Computed values

LAK on r²SCAN geometries gives a Ga atom (bonded to 4 O; 3.74 Å from the defect) at interstitial H (charge -1; as a hydroxyl; nearest metals Ga at 2.6 Å, Ga at 2.6 Å, Zn at 3.1 Å, Zn at 3.1 Å and Zn at 3.2 Å) in a-InGaZnO4 (cooling rate 3 K/ps) (remark: such values missed their lab check; a learned potential made the glass; metals trap two of the electrons, and in HSE06 such forms are almost never as stable as charge +1; includes a lasting rearrangement of the glass) a ⁷¹Ga quadrupolar coupling constant C_Q of 11.9 MHz.